Computed values

hexagonal CoAl3 intermetallic (No. 194), (0001) facet, 7.5 Å film; rVV10; vacuum work function 3.72 eV
Ca5Ag4Zn intermetallic, film, in (101) orientation,, about 7 Å thick ({510} on the underlying cubic axes); HSE06; calculated Eg 0.00 eV
monoclinic TiZrSe3Te (No. 6); HSE12; density of states within about 0.4 eV of the Fermi energy 0.153 states/eV per atom
tetragonal Ti2IrGe2 (titanium iridium germanide) (No. 128), (1 0 0) facet, 6.4 Å film; r²SCAN+SOC (remark: doubtful: it includes the strain energy of another functional's geometry); surface energy per unit area 1.53 J/m²
gamma-GaSe (R3m), Ru substituting for Se (site 2 of 2), 1 in 14; HSE06+SOC; total magnetization of the cell 1.987 μ_B; highest spin moment of any atom 1.794 μ_B; max. abs. orbital moment on a single atom 0.265 μ_B
tetragonal Cs4TlCl5 (cesium thallium chloride) (No. 79), (1 1 0) facet, 22.7 Å film; N12; calculated minimum vertical band gap 3.888 eV
rhombohedral Hg2Cd2STe3 (No. 160), (11-20) facet, 9.0 Å film; HSEsol; calculated Eg 1.64 eV
tetragonal TaV5W4 intermetallic (No. 123), (1 0 1) facet, 9.0 Å film; PBEsol; density of states within about 0.2 eV of the Fermi energy 1.051 states/eV per atom